First-principles data

compound & symmetry & case & theory & remark & A_iso(⁸⁹Y) [MHz] & ⁸⁹Y uniaxial hyperfine constant (A∥ − a_iso)/2 [MHz] \\
\hline
cubic Y2O3 & Ia-3 & Ge on Y's site next to a vacancy of Y, charge -1, spin 1/2, on the Y site with 6 O at a mean 2.28 Å and the Y site with 6 O at a mean 2.28 Å, about C1 symmetry, nucleus: Y with 6 O at 2.24 to 2.33 Å, 5.05 Å from the atom with the most spin & PBEsol on HSE06 geometries & this charge is never the stable one; the isotropic part lacks core polarization & -0.30 & -0.60 \\